Simulation summary

monoclinic hafnia (P2₁/c), Taᵢ defect, net spin moment: 1 μB for charge 0, 0 μB for charge -1 | r²SCAN (remark: such energies were too low in their lab check) | vertical photoionization energy (electron release from charge -1): 0.95 eV